{"compound": "PdBr2", "space_group": "C2/c", "method": "r²SCAN+rVV10", "net magnetic moment [μB per atom]": 0.00}
{"compound": "Cs3NiCoO5", "space_group": "P3m1", "method": "r²SCAN", "remark": "the magnetic order is undecided", "net magnetic moment [μB per atom]": 0.20}
{"compound": "Ca2Co3O8", "space_group": "R-3m", "method": "r²SCAN", "remark": "the magnetic order is undecided", "net magnetic moment [μB per atom]": 0.23}
{"compound": "CuAu-I ordered InGaAs2", "method": "r²SCAN", "net magnetic moment [μB per atom]": 0.00}
{"compound": "La2Ru3Si3", "space_group": "P4/nmm", "method": "r²SCAN", "net magnetic moment [μB per atom]": 0.00}
{"compound": "Cs2AgNbS4", "space_group": "I-4", "method": "r²SCAN+rVV10", "net magnetic moment [μB per atom]": 0.00}
{"compound": "C15 TiCo2", "method": "r²SCAN", "net magnetic moment [μB per atom]": 0.69}
{"compound": "NaCu2Ni2Te3", "space_group": "P-6m2", "method": "r²SCAN", "net magnetic moment [μB per atom]": 0.00}
{"compound": "Na4Ba3Pd3", "space_group": "Cmmm", "method": "r²SCAN+rVV10", "net magnetic moment [μB per atom]": 0.00}
{"compound": "GdPd2O4", "space_group": "I41/a", "method": "r²SCAN", "remark": "the magnetic order is undecided", "net magnetic moment [μB per atom]": 0.00}
{"compound": "FeScF6", "space_group": "Imma", "method": "r²SCAN+U", "net magnetic moment [μB per atom]": 0.00}
{"compound": "HgAu2Ti4N3", "space_group": "R-3m", "method": "r²SCAN", "net magnetic moment [μB per atom]": 0.00}